Calculated properties

We ran r²SCAN+rVV10 on the etch step (*Si)2(*SiCl)SiCl → the surface without it + SiCl2(g) (SiCl2 leaving, with its neighbour's Cl) on silicon (100)-(2×1) with a single chlorine on each dimer atom (periodic surface cell, 1.18 nm² in area) (remark: not checked against measurements; for the first to leave a perfect terrace) and found that its reaction energy (to the adsorbed products, before desorption) is 5.00 eV.